First-principles data

crystal; space group; method; width of the photon-energy range with hyperbolic dispersion [eV]; average imaginary part of the interband relative permittivity (800–2500 nm)
Sr₂PtCu; Amm2; r2SCAN meta-GGA; 0.00; 15
ordered Mg₀.₅Zn₀.₅Al₂; Pmmm; r2SCAN meta-GGA; 0.00; 59
La₂CuAu₃Ga₄; P4̄m2; r2SCAN meta-GGA; 0.00; 31
Sr₂PdGa₂; C2/m; r2SCAN meta-GGA; 0.00; 33
La₄SiPSe₂; P2/m; r2SCAN+rVV10; 0.00; 3.8
Pt₅Zn₂Ge; Pbam; r2SCAN meta-GGA; 0.00; 50
Ba₂MgPd₂Al; Ibam; r2SCAN+rVV10; 0.00; 33
LaPtTl; P6̄2m; r2SCAN meta-GGA; 0.00; 31